When the (001) surface of Ta2Sb (P4/nmm) is calculated with r2SCAN, the workfunction is 4.53 eV.